Simulation summary

(010) Pt4Pd3 surface [Immm], slab thickness = 5.9 Å
functional: r²SCAN
mean distance to the nearest neighbour: 2.730 Å
distance between the film's outermost nuclei: 3.921 Å
shortest distance between two atoms: 2.717 Å

(110) pyrite-type GeN2 surface [Pa-3], slab thickness = 6.6 Å
functional: r²SCAN
mean distance to the nearest neighbour: 1.569 Å
distance between the film's outermost nuclei: 6.314 Å
shortest distance between two atoms: 1.231 Å

(100) ScBiS3 surface [P21/m], slab thickness = 6.1 Å
functional: HSE06
mean distance to the nearest neighbour: 2.542 Å
distance between the film's outermost nuclei: 3.951 Å
shortest distance between two atoms: 2.453 Å

La2NBi [P4/nmm], (100) surface, 11.9 Å film
functional: r²SCAN
mean distance to the nearest neighbour: 2.571 Å
distance between the film's outermost nuclei: 9.879 Å
shortest distance between two atoms: 2.174 Å

Ag2TeO3 [P21/c], (001) surface, 7.2 Å film
functional: r²SCAN
mean distance to the nearest neighbour: 2.019 Å
distance between the film's outermost nuclei: 5.936 Å
shortest distance between two atoms: 1.864 Å

(11-20) Ba2CuZn surface [R3m], slab thickness = 4.5 Å
functional: r²SCAN
mean distance to the nearest neighbour: 2.796 Å
distance between the film's outermost nuclei: 2.391 Å
shortest distance between two atoms: 2.418 Å

MgSb2F8 [C2/m], nanosheet, 1 layer thick
functional: HSE06+D3
mean distance to the nearest neighbour: 1.993 Å
height between the outermost atoms: 2.966 Å
lattice constant a: 6.843 Å
lattice constant b: 9.082 Å

(11-20) Ag6Cu surface [R-3m], slab thickness = 7.1 Å
functional: r²SCAN
mean distance to the nearest neighbour: 2.717 Å
distance between the film's outermost nuclei: 5.682 Å
shortest distance between two atoms: 2.383 Å

(010) TiPt2 surface [Immm], slab thickness = 7.5 Å
functional: r²SCAN
mean distance to the nearest neighbour: 2.612 Å
distance between the film's outermost nuclei: 5.569 Å
shortest distance between two atoms: 2.569 Å

(101) TlAlPo2 surface [I4/mcm], slab thickness = 5.4 Å
functional: PBEsol
mean distance to the nearest neighbour: 2.876 Å
distance between the film's outermost nuclei: 3.485 Å
shortest distance between two atoms: 2.728 Å

(11-20) NbV2C2 surface [R-3m], slab thickness = 7.5 Å
functional: PBEsol
mean distance to the nearest neighbour: 1.994 Å
distance between the film's outermost nuclei: 5.988 Å
shortest distance between two atoms: 1.910 Å

Sc2MnGe2 [P4/mbm], (100) surface, 9.8 Å film
functional: r²SCAN
remark: not the ground state
mean distance to the nearest neighbour: 2.648 Å
distance between the film's outermost nuclei: 8.815 Å
shortest distance between two atoms: 2.555 Å

Pd2Zn5, (100) film, about 13 Å thick, with Mg for the outermost Zn
functional: PBEsol
mean distance to the nearest neighbour: 2.586 Å
height between the outermost atoms: 12.84 Å
distance from a replaced site to the nearest atom of the rest of the film: 2.628 Å

(100) SnGe7C2 surface [I-4m2], slab thickness = 3.7 Å
functional: PBEsol
mean distance to the nearest neighbour: 2.179 Å
distance between the film's outermost nuclei: 3.344 Å
shortest distance between two atoms: 1.874 Å

(11-20) NbRuCo surface [P63/mmc], slab thickness = 8.4 Å
functional: r²SCAN
mean distance to the nearest neighbour: 2.457 Å
distance between the film's outermost nuclei: 6.272 Å
shortest distance between two atoms: 2.362 Å

SrTcO3 [C2/m], (110) surface, 10.4 Å film
functional: HSE06
mean distance to the nearest neighbour: 1.964 Å
distance between the film's outermost nuclei: 9.152 Å
shortest distance between two atoms: 1.759 Å